Within OFR2, monoclinic CaIrGaAl [C2/m] is found to have a DOS within ~0.2 eV of EF of 0.471 states/eV per atom.
Within DFT-PBEsol, orthorhombic AgCu3 [Imma] is found to have a DOS within ~0.2 eV of EF of 0.287 states/eV per atom.
Within HISS, orthorhombic Ag3Sn(100) [Imm2] (9.4 Å thick) (remark: doubtful) is found to have a DOS within ~0.2 eV of EF of 0.358 states/eV per atom.
tetragonal Ti6CBi2(101) [I4/mmm] (4.8 Å thick) was studied in WC, where its DOS within ~0.2 eV of EF equals 1.269 states/eV per atom.
Within DFT-HSE06, the (110) surface of Ir2InGa [P4/mmm] (10.5 Å film) is found to have a DOS within ~0.2 eV of EF of 0.398 states/eV per atom.
Within DFT-HSE06, body-centered cubic elemental sodium is found to have a DOS within ~0.2 eV of EF of 0.407 states/eV per atom and an average Fermi velocity of 12.19 10⁵ m/s.
A (11-20) thin film of MgSc2Au4In (approx. thickness: 12 Å, orientation: {110} (parent cubic basis), substitution: Sn for outermost In) was studied in DFT-r2SCAN, where its DOS within ~0.2 eV of EF equals 0.510 states/eV per atom.
Within DFT-r2SCAN, tetragonal Zr4ZnSb(101) [P4/mcc] (6.5 Å thick) is found to have a DOS within ~0.2 eV of EF of 1.101 states/eV per atom.
trigonal TaCrGaC(11-20) [P-3m1] (7.5 Å thick) was studied in DFT-r2SCAN (remark: doubtful), where its DOS within ~0.2 eV of EF equals 0.543 states/eV per atom.
The (11-20) surface of HfTaB4 [P6/mmm] (4.7 Å film) was studied in HSE12s+SOC, where its DOS within ~0.2 eV of EF equals 0.331 states/eV per atom.
Within DFT-r2SCAN, monoclinic Ti3Nb2Ru5(110) [P2/m] (11.2 Å thick) is found to have a DOS within ~0.2 eV of EF of 0.613 states/eV per atom.
Within SOGGA, the (110) surface of BaCa2Sn [Cmcm] (9.5 Å film) is found to have a DOS within ~0.2 eV of EF of 1.021 states/eV per atom.
Within DFT-r2SCAN, orthorhombic Ti3C2N(010) [Immm] (8.5 Å thick) is found to have a DOS within ~0.2 eV of EF of 0.203 states/eV per atom.
Within DFT-PBEsol, tetragonal Co4ZnGa3(110) [P4/mmm] (10.0 Å thick) is found to have a DOS within ~0.2 eV of EF of 0.900 states/eV per atom.
tetragonal Ti5Ru4Pd(110) [P4/mmm] (8.7 Å thick) was studied in DFT-r2SCAN, where its DOS within ~0.2 eV of EF equals 0.633 states/eV per atom.
Within DFT-HSE06, the (001) surface of Rh2Cu5 [C2/c] (10.0 Å film) is found to have a DOS within ~0.2 eV of EF of 0.354 states/eV per atom.
The (001) surface of Pd5Ag2 [C2/c] (10.7 Å film) was studied in r2SCAN+SOC, where its DOS within ~0.2 eV of EF equals 1.441 states/eV per atom.
monoclinic Ba4AgGe(001) [C2/c] (12.3 Å thick) was studied in DFT-PBEsol, where its DOS within ~0.2 eV of EF equals 1.058 states/eV per atom.
A (001) thin film of FeCo6Ni2 (with a thickness of about 10 Å, orientation given in the ordered crystal's own axes) was studied in MS-PBEl, where its DOS within ~0.2 eV of EF equals 0.730 states/eV per atom, its degree of spin polarisation around EF equals -58.30 % and its largest atomic spin magnetic moment equals 2.638 Bohr magnetons.
hexagonal CrRh2 [P-62m] was studied in DFT-HSE06, where its DOS within ~0.2 eV of EF equals 0.811 states/eV per atom.
A (001) film of Au5Cu4 (about 7 Å thick, with Ag for the outermost Au) was studied in DFT-PBEsol, where its DOS within ~0.2 eV of EF equals 0.265 states/eV per atom.
The (110) surface of PdAg4Zn5 [P4/mmm] (8.8 Å film) was studied in HSE12s, where its DOS within ~0.2 eV of EF equals 0.290 states/eV per atom.
tetragonal Ti5Co3Al2(110) [P4/mmm] (8.1 Å thick) was studied in DFT-PBEsol (remark: doubtful: two programs disagree under PBEsol), where its DOS within ~0.2 eV of EF equals 0.986 states/eV per atom.
tetragonal Ir8Cu(110) [I4/mmm] (11.4 Å thick) was studied in DFT-HSE06, where its DOS within ~0.2 eV of EF equals 0.902 states/eV per atom.
Within HISS, the (11-20) surface of ZrTa2NbN4 [P-6m2] (7.5 Å film) is found to have a DOS within ~0.2 eV of EF of 0.391 states/eV per atom.
Within DFT-r2SCAN, a (100) thin film of CaNi2Ga2 (~8 Å thick) is found to have a DOS within ~0.2 eV of EF of 0.551 states/eV per atom.
In4AlAs3Sb2 [R3m] was studied in DFT-PBEsol, where its DOS within ~0.2 eV of EF equals 0.040 states/eV per atom.
Within SOGGA, tetragonal CaRhAsF [P4/nmm] is found to have a DOS within ~0.2 eV of EF of 0.498 states/eV per atom.
hexagonal NbAuAl(11-20) [P-6m2] (8.7 Å thick) was studied in DFT-r2SCAN, where its DOS within ~0.2 eV of EF equals 0.480 states/eV per atom.
Within r2SCAN+D3(BJ)-ATM, tetragonal HfGaAl [P4/nmm] is found to have a DOS within ~0.2 eV of EF of 0.358 states/eV per atom.
rhombohedral NiCu3Al3 [R3m] was studied in DFT-r2SCAN, where its DOS within ~0.2 eV of EF equals 0.320 states/eV per atom.
Within DFT-PBEsol, monoclinic HfTiSiGe(010) [P21/m] (3.7 Å thick) is found to have a DOS within ~0.2 eV of EF of 1.242 states/eV per atom.